Q: What does DFT-LDA give for CaTl₂I₄ (space group C2/m)?
A: The vt (polycrystal) is 1.197 km s⁻¹ and the θD from the mean sound velocity is 119.1 K.

Q: What does HSE06+D3 give for C₆H₈B₂O₄ (space group P-1) (remark: doubtful)?
A: The mh* (harmonic average over directions) is 1.587 m_e.

Q: What does GGA-PBEsol give for Ta₃Ni₅ (space group Cmmm)?
A: The atomic volume is 13.0 Å³ per atom.

Q: What does r²SCAN give for Ge₂SnSiO₈ (space group Pmmm)?
A: The atomic volume is 9.7 Å³ per atom.

Q: What does MACE-MPA-0 (machine-learned potential) give for Ni4Cu3 (space group I4/mmm) (-1.5% biaxial strain in the (001) plane)?
A: The E(ε) − E(0) is 3.503 meV per atom and the mean in-plane stress σ∥ (positive = tensile) is -3.462 GPa.

Task: estimate the GFN1-xTB (tight binding) result for Cu₇Sb (space group Fm-3m).
Answer: atomic volume 14.3 Å³ per atom

Task: estimate the LAK result for InGa₃PBi₃ (space group Pmm2).
Answer: D(E) averaged from about 0.2 eV below to about 0.2 eV above EF 0.084 states/eV per atom

Q: What does PET-OMat-S (machine-learned potential) give for ScTiNi (space group P-62m)?
A: The E_form is -0.32 eV atom⁻¹.